DFT results

compound  space group  system  functional  remark  result
Pb₂TiO₆  Pbcn  (311) surface  band alignment in G0W0 (on r2SCAN's bands)  -  ionisation energy by G0W0 8.57 eV; electron affinity by G0W0 at the most stable face 6.59 eV
AgSn₂Te₃  P4/mmm  -  r2SCAN+rVV10, harmonic  -  lowest optical phonon at Γ (negative if imaginary) by r2SCAN 22 cm⁻¹; highest phonon at Γ without the LO shift by r2SCAN 130 cm⁻¹; lowest phonon among the waves that double the cell (negative if imaginary) by r2SCAN -36 cm⁻¹; most imaginary phonon (negative, or 0 if there is none) by r2SCAN -36 cm⁻¹; top of the phonon spectrum by r2SCAN 139 cm⁻¹
Ag₄ScSn₃Te₈  R3̄m  (011̄8) surface  r2SCAN  -  surface energy 0.33 J/m2
PdPt₄Au  C2/m  -  r2SCAN  the magnetic order is undecided  largest atomic moment 0.24 μB; magnetisation 0.12 T; size of the spin polarisation at Fermi level 15 %; lead of parallel spins over the best other order 0.0 meV per magnetic atom
Bi2GeTeO8  P-1  -  r2SCAN  without LO-TO splitting  top optical phonon 765 cm-1
zirconium(IV) nitride (Zr₃N₄)  C2/m  -  the RPA on formation and cohesion (on r2SCAN's orbitals)  -  cohesive energy by the RPA 6.91 eV per atom
Ti5Os4  P-3m1  -  r2SCAN  -  bulk modulus 238 GPa
Hf₂TaC₃  C2/m  neutral missing C atom, C-rich  r2SCAN  -  defect formation energy 1.28 eV
ZrPd₁₆Au₈Zn₁₁Al₁₂  P3̄m1  -  r2SCAN  -  shear modulus 37 GPa; Young's modulus 103 GPa
RbSbS₃  P2₁  gap: HSE06, wavelength: 589, thickness: 500  an independent-particle absorption spectrum (r2SCAN+rVV10, shifted to HSE06's gap)  -  calculated height of the onset of absorption above the band gap 0.19 eV; refractive index at 589 nm 2.56; birefringence at 589 nm 0.319
Au₅Zn  Cmmm  (151) surface  r2SCAN  -  work function 5.02 eV
LiCa2Mg2AlN4  C2/m  -  r2SCAN  -  calculated band gap 2.81 eV
calcium gallate (CaGa₂O₄)  P2₁/m  -  r2SCAN  -  net moment 0.00 μB/atom
GaAl2Se3  C2/m  neutral Se vacancy  r2SCAN+D4  -  change of the net moment by a vacancy 0.00 μB
SrMgSi₂O₆  C2/c  -  r2SCAN  -  energy of formation -3.18 eV/atom
Ni24Ge7S6  P1  -  r2SCAN+rVV10  the magnetic order is undecided  net moment 0.05 μB/atom
GeV₂O₄  Fd3̄m  -  r2SCAN  -  density 5.35 g/cm³; energy above competing phases 155 meV/atom; cohesive energy 5.65 eV/atom
Ni7Ge3  Cmmm  -  r2SCAN  -  net moment 0.00 μB/atom
NiRuGa₂  P4/mmm  -  r2SCAN  -  energy of formation -0.40 eV/atom
Ta2FeOsAl2  C2/m  (110) surface  r2SCAN  -  surface energy 2.45 J/m2
Ni₉GeIr₄Te₂₅  P3  -  r2SCAN  -  bulk modulus 38 GPa
LiGeSi₃As₄  Cm  -  HSE06  -  calculated band gap 1.96 eV
YCu2ScSe4  P3m1  interstitial H  r2SCAN, against HSE06's band edges  -  defect's donor level, below the conduction-band bottom 1.01 eV; defect's acceptor level, above the valence-band top 0.74 eV; defect's deepest level, from the nearer band edge 0.74 eV; formation energy of interstitial H⁺ at the valence-band top 1.17 eV
Cd₃Zn₇Cl₁₆  P2₁/m  neutral missing Cd atom  r2SCAN+rVV10  -  change of the net moment by a vacancy 0.00 μB